Simulation summary

## SnBr4 (P-43m), on the lattice of SnCl4
rev-vdW-DF2 results
calculated minimum direct band gap: 0.903 eV

## K2BaMnBr6 (P-3m1)
DFT-LDA results
net magnetic moment μ: 0.50 μ_B/atom

## TiAuGa (F-43m)
WC results
remark: without LO-TO splitting
highest optical phonon frequency at Γ: 230 cm^-1

## Au2AgPdIn2 (C2)
HSE results
remark: doubtful: the cells may differ in a second way, such as a distortion that only some of them made, so their differences needn't come from the stated change
min. optical phonon freq. at Γ (imag. as negative): 44.32 cm^-1